DFT results

Formula; Symmetry; Functional; Remark; Result; expt.
CdGa3(CN2)N3; P3m1, #156; HSE06; -; "calculated lowest direct bandgap 2.35 eV; crystal density 5.48 g/cm3; ΔE vs. competing phases 147 meV per atom"; -
Hg2CdZnSe4; P-42m, #111; HSE06; -; calculated lowest direct bandgap 0.79 eV; -
nickel(II) dichromate (NiCr2O7); P21/c, #14; r²SCAN+U; -; calculated lowest direct bandgap 2.35 eV; -
Rb3Ba2W2O8(AsO4); P1, #1; r²SCAN0; -; "calculated lowest direct bandgap 6.37 eV; crystal density 4.71 g/cm3"; -
KBe4AlAsP3; Imm2; HSE06; -; calculated lowest direct bandgap 1.44 eV; -
Ag2MgGeTe4; I-42m, #121; HSE06; -; calculated lowest direct bandgap 0.78 eV; -
Sm2Mo3O12; Pba2; r²SCAN+U; 4f levels left out; calculated lowest direct bandgap 4.08 eV; -
indium(III) antimonide (InSb); -; r²SCAN+rVV10; -; calculated lowest direct bandgap 0.11 eV; band gap = 0.18 eV (cubic, 300 K)
Cd2ZnGa3As3S3; Pmm2, #25; HSE06; -; "calculated lowest direct bandgap 1.28 eV; crystal density 4.89 g/cm3; ΔE vs. competing phases 30 meV per atom"; -
orthorhombic calcium titanium oxide; Pnma, #62; HSE06; -; calculated lowest direct bandgap 3.92 eV; smallest direct gap = 3.5 eV (orthorhombic perovskite, Gamma-Gamma, approximate)
Ir2SiS3; P21, #4; HSE06; -; "calculated lowest direct bandgap 1.55 eV; calculated band gap with SOC 0.37 eV; crystal density 9.28 g/cm3; ΔE vs. competing phases 14 meV per atom"; -
mercuric sulfide (HgS); P3121, #152; HSE06; -; "calculated lowest direct bandgap 2.91 eV; crystal density 7.08 g/cm3; ΔE vs. competing phases -131 meV per atom"; band gap = 2.1 eV (red form), density = 8.1 g/cm³ (cinnabar)